[r2SCAN+rVV10] a rearranged form of amorphous InGaZnO4 with OH, after replacing 5.2 OH per nm² by Cl, 1.16 nm² cell (remark: a rebuilt layer, which a real surface needn't reach; from a provisional projection; one patch of a glass that a learned potential made): initial mean ICOHP of intact Zn–O backbonds, surface Zn later bonded to 1 added Cl = -1.60 eV, back-bond strength as mean ICOHP after modification, intact Zn–O bonds of surface Zn bonded to 1 added Cl = -1.76 eV